compound, space group, case, theory, remark, electron effective mass [electron masses]
trigonal Ga2SeS, P3m1, "sheet, 4L", r²SCAN+D3(BJ), -, 0.43
orthorhombic Ga2InSc2Y2N7, Imm2, -, GGA-PBEsol, doubtful, 0.34